Calculated properties

N12-SX run on CsHSe(100) slab (space group P2_1/m, No. 11), 9.5 Å film finished: electron affinity = 1.17 eV
HSE03 run on Fe3Sn, (10-10) film, about 9 Å thick, with Ga for the outermost Sn finished: electronic density of states near the Fermi level (within about 0.2 eV) = 0.312 states/eV per atom, spin polarization P close to the Fermi level = -22.40 %, maximum local spin moment = 3.081 μB
SevenNet-l3i5 (machine-learned potential) run on Mg4VO5 (space group I4/m, No. 87) (remark: not the ground state) finished: C44 = 91.53 GPa, Poisson's ratio (Hill) = 0.243, vL (polycrystal) = 8.088 km/s, speed of sound (shear waves, polycrystal) = 4.711 km/s, elastic-constant Debye temperature TD = 724.3 K
GGA-PBEsol run on Au3AgSn3 (space group R-3, No. 148) (remark: without LO-TO splitting) finished: ω_max(Γ) = 157 1/cm
evGW0@PBEsol run on Mg2CdZn2O5 (space group Imm2, No. 44) finished: calculated maximum bandgap in the neighbourhood of the Fermi energy = 2.258 eV, calculated HOMO-LUMO energy gap ΔEHL = 2.258 eV
DFT-LDA run on Ag2Cu3In(010) slab (space group Cm, No. 8), 4.6 Å film finished: electronic density of states near the Fermi level (within about 0.2 eV) = 0.327 states/eV per atom
SCAN run on SiGe (space group Imm2, No. 44), neutral Ge vacancy defect (VGe) (next to 3 Ge and 1 Si), 32-atom cell finished: calculated HOMO-LUMO energy gap ΔEHL = 0.000 eV
DFT-LDA run on InGaP2 (space group R-3m, No. 166), neutral P vacancy defect (VP) (next to 1 P), 32-atom cell, from the pure elements (remark: doubtful: it includes the strain energy of another functional's geometry) finished: E_form = 1.42 eV
HSE06 hybrid DFT run on FeCoPtNi(100) slab (space group I-4m2, No. 119), 7.3 Å film (remark: doubtful: the cells may be in different spin or electronic states, so their differences needn't come from the stated change) finished: net magnetic moment μ = 1.64 μB per atom
HSE06 hybrid DFT run on Ti2Ir13Rh (space group Cm), close pair (remark: doubtful: it includes the strain energy of another functional's geometry) finished: pair interaction energy E_int (negative values indicate attraction) = 0.016 eV
r2SCAN+SOC run on Ta12Cr (space group R-3m, No. 166) finished: electronic density of states near the Fermi level (within about 0.4 eV) = 0.762 states/eV per atom
AM05 run on MgZrZn2 (space group Fm-3m), (110) surface, 11.5 Å film finished: electronic density of states near the Fermi level (within about 0.2 eV) = 0.561 states/eV per atom